Formula	Space group	Case	Method	Remark	Result	measured
Pd₆BiAs	R3̄m	[0001] axis strained uniaxially by -0.75%	GGA-PBEsol	-	volume 15.9 Å³ per atom	-
ZrIrSb	P-62m	-	GGA-PBEsol	-	volume 19.2 Å³ per atom	-
PdTeI2	P21/m	+0.75% shear strain between [100] and [010]	r2SCAN+D3(BJ)	-	energy relative to the unstrained cell 0.084 meV/atom; shear stress 0.121 GPa	-
Co₄Ga	I4/m	(001)-plane biaxial strain: -1.2%	r²SCAN	-	density of states within about 0.2 eV of the Fermi level 0.659 states/eV per atom; spin polarisation near the Fermi level -53.98 %; largest spin moment on one atom 1.760 μB	-
Sc4SiGeS2	Cmmm	-	PET-MAD-S 1.6 (machine-learned potential)	-	volume 19.4 Å³ per atom	-
Ti3Co2Au3	P-62m	at 8 GPa	r²SCAN	-	change in volume -4.054 %	-
MgSnN2	R-3m	-	SevenNet-0 (machine-learned potential)	-	volume 11.7 Å³ per atom	-
Ti4VC2N3	R3m	-	PET-OMat-S (machine-learned potential)	-	bulk modulus 259 GPa	-
3R-MoSe₂	-	+2% [0001] uniaxial strain, lateral dimensions fixed	LAK	-	hole mass (harmonic mean over directions) 1.009 m_e	MoSe2 (phase not stated): hole mass 0.75 m_e (monolayer, spin-resolved, heavier of two spin-split valence bands)
Hf10PdPt	C2/m	on the lattice of Ti10PdPt	r²SCAN	-	computed band gap 0.00 eV	-
Zr₂HfS₄Se₂	Cm	constrained to the Zr₂TiS₄Se₂ lattice	vdW-DF2	-	computed band gap 0.57 eV	-
Ca₂MnS₃	P3̄m1	-	GGA-PBEsol	not the ground state	net moment 0.83 μB per atom	-
Mn₃AlTe₆	Pm	-	SevenNet-0 (machine-learned potential)	-	lowest optical phonon at the zone centre (negative if imaginary) 17.40 cm⁻¹	-
Sb2O5	C2/c	-	GGA-PBEsol	-	energy of formation -1.26 eV per atom	formation enthalpy -971.9 kJ/mol (298 K)
TiMoReS₆	Cm	-	BEEF-vdW	-	computed band gap 0.00 eV	-
SrFeAl₂	Cmcm	-	PBEsol+SOC	not the ground state	net moment 0.41 μB per atom	-